Formula & Symmetry & System & Method & Remark & Result \\
\hline
orthorhombic Hf0.5Zr0.5O2 thin film between (111)-oriented TiN electrodes, with 5.6 additional oxygen atoms per square nanometer & - & O atom (bonded to 2 Ti at 2.02 to 2.19 Å and 2 Zr at 2.14 to 2.23 Å; 1.6 Å into the orthorhombic Hf0.5Zr0.5O2 from the electrode's outer plane that the polarization points away from) in a stack & LAK ΔSCF on r2SCAN geometries & atoms' shifts narrowly missed their lab check; one small model of the interface; the oxide has a head-to-head domain wall; the shift's zero is unsure by a few tenths of an eV & core-level O 1s binding-energy shift (relative to the mean line 3 to 5.5 Å from the metal in the orthorhombic Hf0.5Zr0.5O2) -1.19 eV \\
Cu & Fm-3m, cubic & exchange of a solute Al atom with a neighboring Cu vacancy, jump vector (0, 0.5, 0.5) in fractional coordinates, jump length 2.53 Å & PBEsol + a wind-force scattering model & the same calculation in r2SCAN missed its lab check & electron-wind coefficient K, the wind's effective charge times the resistivity (negative if pushed along the electron flow) (current along the jump) -100 μΩ cm \\
Si(100)-2×1:H, with a single H on every dimer atom & - & reaction MoOCl4 → MoOCl3* + Cl* (opening one of the surface's Si-Si bonds), cell footprint 1.18 nm² & HSE06-D3(BJ)//r2SCAN+rVV10 & r2SCAN+rVV10 missed its lab check on barriers; a higher saddle may lie on the way; a spin crossing wasn't calculated; from a constrained structure, not a true saddle; its electronic state is in doubt; the path was followed in a higher electronic state & transition-state energy (relative to the separated reactants) -2.31 eV \\
reaction Ti(NH2)CpCl* → Ti(NH2)(Cp)* + Cl* on N/Ti-terminated TiN(100) & - & - & harmonic transition-state theory on optB88-vdW//rev-vdW-DF2 & the same calculation in rev-vdW-DF2 missed its lab check on barriers & log10 of the forward rate constant in s⁻¹ (200 °C) 4.7; log10 of the forward rate constant in s⁻¹ (300 °C) 6.1; log10 of the forward rate constant in s⁻¹ (400 °C) 7.2; log10 of the backward rate constant in s⁻¹ (300 °C, per site at unit coverages) 11.5 \\
gas-phase reaction Co(MeCp)2 + HF → Co(MeCp)F + MeCpH & - & - & ωB97M(2)//PBE0-D3(BJ) & not checked against measurements; the saddle lies below the separated products; far from the other functionals; a ground state's spin is unsure; the products need a change of spin; the barrier from the reactants' complex may be much higher & activation enthalpy at 298 K (one step, from separated reactants) 142.2 kJ/mol \\
CCHCHCHCCHO(ads) → CCHCHCHC(ads) + HCO(ads) on Ir(211) & - & - & harmonic transition-state theory on optB88-vdW//rev-vdW-DF2 & the same calculation in rev-vdW-DF2 missed its lab check on barriers & log10 of the forward rate constant in s⁻¹ (200 °C) 7.8; log10 of the forward rate constant in s⁻¹ (300 °C) 8.8; log10 of the forward rate constant in s⁻¹ (400 °C) 9.6; log10 of the backward rate constant in s⁻¹ (300 °C, per site at unit coverages) 2.4 \\
amorphous InGaZnO4 (a-InGaZnO4) & - & O atom (neighbours Ga at 1.83 Å (which has 4 O), Zn at 1.98 Å (5 O), In at 2.04 Å (5 O)), defect-free, melt-quenched sample 3 & HSE06 ΔSCF on r2SCAN geometries & not checked against measurements; a learned potential made the glass & core-level O 1s binding-energy shift (relative to its element's mean in the defect-free film) 0.00 eV \\
cleavage of the Ge–H bond in the GeH(SiH3)(OH)–H cluster model of SiGe by OH⁻ in aqueous solution & - & with 3 extra explicit water molecules and 1 M etchant, via an associative route & DLPNO-CCSD(T)/CBS//B3LYP-D4 plus ωB97M-V/SMD solvation & this method missed its lab check & Gibbs energy of the reactant complex relative to the separated reactants (25 °C) 12.0 kJ/mol; Gibbs energy of the first transition state relative to the separated reactants (Ge-O forms and H transfer, 25 °C) 50.0 kJ/mol; Gibbs energy of the first intermediate relative to the separated reactants (adduct, 25 °C) 42.3 kJ/mol; Gibbs energy of the second intermediate relative to the separated reactants (with the bond broken and a new group on the center, 25 °C) 96.0 kJ/mol; Gibbs energy of the third transition state relative to the separated reactants (H transfer, 25 °C) 99.8 kJ/mol; Gibbs energy of the product complex relative to the separated reactants (25 °C) 4.0 kJ/mol \\
gaseous TiI & - & name: titanium monoiodide & ωB97X-D3(BJ) & - & zero-point energy 0.017 eV; harmonic wavenumber 268 cm-1 \\
tetragonal P42/nmc phase of Hf0.25Zr0.75O2 with 6.25% of the O sublattice left vacant without charge compensation & - & stress-free, Zr24Hf8O60 SQS supercell, one configuration & HSE06 & not checked against measurements & mean optical permittivity 5.47 \\
adsorbed SiHN(C(CH3)(NCH(CH3)2))(CH(CH3)2) on NiSi(111) (Ni/Si termination) & - & - & rev-vdW-DF2 & the surface itself rearranges & Si-H bond length within the adsorbate 1.55 Å \\
α-quartz SiO2 & P3_221, trigonal & Ga_Si defect, lowest-energy structure taken separately for each charge & r2SCAN & not checked against measurements & lowest principal value of the elastic dipole (positive if it expands the crystal) (charge -1, Fermi level at the valence band top) 0.7 eV; middle principal value of the elastic dipole (positive if it expands the crystal) (charge -1, Fermi level at the valence band top) 1.3 eV; highest principal value of the elastic dipole (positive if it expands the crystal) (charge -1, Fermi level at the valence band top) 4.6 eV \\
the third intermediate in the aqueous cleavage of the Si-O bond of SiF3-OSiH3 (a cluster model of SiO2) by HF with H3PO4 & - & 3 further explicit waters, etchant at 1 mol/L, its parts already together, associative path; at this point: adduct & B3LYP-D4/C-PCM & - & Si-O distance (bond to the leaving group) 1.879 Å \\
non-crystalline AlN & - & one Ar atom, most favorable site in one cell, center to nearest glass atom 1.99 Å before insertion, shortest contact after insertion 2.60 Å for Ar–N & PBE0-D3(BJ) on r2SCAN+rVV10 geometries & not checked against measurements; a learned potential made the glass; bonds of the glass change & solution energy (from the free gas, negative if bound) 2.02 eV \\
α-SnO & - & Ti_i defect & r2SCAN+rVV10 with HSE06 band edges & a lower state may be missing; a charge may not be stable; a further charge may be stable; this method missed its lab check & highest stable charge 2 e \\
the gas-phase reaction Ru(dmbd)(CO)3 → Ru(dmbd)(CO)2 + CO & - & dmbd: 2,3-dimethylbutadiene & r2SCAN-D4//PBE0-D3(BJ) & this method missed its lab check & bond dissociation enthalpy at 298 K 186.3 kJ/mol \\